According to HSE, SnTe (Pnma) (at 2 GPa) (remark: doubtful) has a computed direct band gap of 0.763 eV. In the lab, SnTe (NaCl type, Fm-3m) at ambient pressure shows a band gap of 0.18 eV (300 K).